Calculated properties

Crystal, Space group, Theory, Calculated band gap [eV]
Sc4C3, I-43d, evGW0, 0.97